Simulation summary

V4Cu3CaO12 (space group R-3, no. 148) by r2SCAN+U → states at the Fermi level 0.056 per eV per atom
Y3Sb2Se (space group P-3m1, no. 164) by r2SCAN+rVV10 → states at the Fermi level 0.28 per eV per atom
Ag2RhY (space group P4/mmm, no. 123) by r²SCAN → states at the Fermi level 0.25 per eV per atom
Y2Sc (space group R3m) by r²SCAN → states at the Fermi level 0.83 per eV per atom
BaSrSb (space group F-43m) by r2SCAN+rVV10 → states at the Fermi level 0.52 per eV per atom
Ga2Pt4Nb3 (space group C2/m, no. 12) by r²SCAN → states at the Fermi level 0.31 per eV per atom
Rh3U2Si5 (space group Ibam, no. 72) by r²SCAN → states at the Fermi level 0.62 per eV per atom
RhNi2La4 (space group Fdd2, no. 43) by r²SCAN → states at the Fermi level 0.94 per eV per atom
GaPdSc (space group Pnma, no. 62) by r²SCAN → states at the Fermi level 0.45 per eV per atom
ZrRhZnAl (space group F-43m) by r²SCAN → states at the Fermi level 0.27 per eV per atom
Pu2Br5 (space group P21/m, no. 11) by r2SCAN+rVV10 → states at the Fermi level 0.86 per eV per atom
Ga4Rh5La2 (space group Fmmm, no. 69) by r²SCAN → states at the Fermi level 0.41 per eV per atom
Au2La5C2 (space group Pbam, no. 55) by r²SCAN → states at the Fermi level 0.72 per eV per atom
CuZrSiAs (space group P4/nmm, no. 129) by r²SCAN → states at the Fermi level 0.15 per eV per atom
Sc2Pt9Ag (space group P4/mmm) by r²SCAN → states at the Fermi level 0.89 per eV per atom
Sc4SnO (space group C2/c) by r²SCAN → states at the Fermi level 0.38 per eV per atom